| Crystal | Method | Remark | Reaction energy with each species adsorbed separately [eV] |
|---|---|---|---|
| bond scission of adsorbed MoO2I that gives MoOI* and O* on molybdenum (110) | optB88-vdW//rev-vdW-DF2 | this method puts whole depositions too far uphill; a bond is so stretched that an adsorbate may be little more than its pieces | -0.42 |